First-principles data

r²SCAN-L predicts that InMgPt₄La₄ in #83 (remark: doubtful: it includes the strain energy of another functional's geometry) has an enthalpy of mixing ΔH_mix from the P4/mbm end members La₂Pt₂In and La₂Pt₂Mg of -2.179 meV/atom.